Compound; Space group; System; Theory; Bulk modulus [GPa]; measured
TiWC; P3m1; -; r2SCAN; 258; -
TiTaCN; P4/mmm; -; PBEsol; 321; -
MgO; Fm-3m; -; PBEsol; 161; bulk modulus = 160.3 GPa (periclase)
rock-salt NaF; Fm-3m; -; PBEsol; 50; bulk modulus = 46.4 GPa (300 K, Birch equation fit, diamond anvil X-ray diffraction)
Ti2InGe; P6_3/mmc; -; MACE-MPA-0 (machine-learned potential); 97; -
Zn4TeSe3; P-43m; -; LDA; 67; -
rock-salt HfN; Fm-3m; at 12 GPa; PET-OMAD-S (machine-learned potential); 301; HfN (rock salt, Fm-3m) at ambient pressure: bulk modulus = 306 GPa (from single-crystal elastic constants)
RuRhAl2; P4/mmm; -; PBEsol; 217; -
B2NP; P-4m2; -; PBEsol; 232; -
B1 CaSe; -; +2.4% equibiaxial strain in (001); PBEsol; 44; unstrained CaSe (Fm-3m): bulk modulus = 51 GPa
CdZn3O4; P-43m; -; SevenNet-l3i5 (machine-learned potential); 122; -
SnSi3; P-4m2; -; PET-OMAD-S (machine-learned potential); 71; -
ZrTa2B6; R-3m; -; PET-OMAD-S (machine-learned potential); 258; -
InAl2NAs2; I-4m2; -; PBE; 78; -
Na7LiSe4; P-43m; -; PBEsol; 26; -
antifluorite Li2Se; Fm-3m; -; PBEsol; 35; -
RbO3Cl; R3m; -; PBEsol; 16; -
Ti3Ni2; P-3m1; -; PBEsol; 141; -
InB3P4; P-4m2; -; PET-OMAD-S (machine-learned potential); 126; -
AlGaP2; P-4m2; -; PET-OMAD-S (machine-learned potential); 81; -
Cu; Fm-3m; -; GFN1-xTB (tight binding); 72; bulk modulus = 133 GPa (typical textbook value)
hexagonal GaN; -; -1.6% equibiaxial strain in (11-20); PBEsol; 208; unstrained GaN (P63mc): bulk modulus = 180 GPa
HfZr2CN2; P3m1; -; PET-MAD-S 1.6 (machine-learned potential); 209; -
PdPt3; Pm-3m; -; EAM (force field); 284; -